Calculated properties

Calculations on Ta4Cr3 (I4/mmm) (on the lattice of Ta4Mo3) with MACE-MPA-0 (machine-learned potential) (remark: without LO-TO splitting) yield a highest phonon wavenumber at q = 0 (without LO–TO splitting) of 229 cm^-1. Calculations on CsLaO₂ (P6₃/mmc, hexagonal) with DFT-PBEsol (remark: without LO-TO splitting) yield a highest phonon wavenumber at q = 0 (without LO–TO splitting) of 422 cm^-1.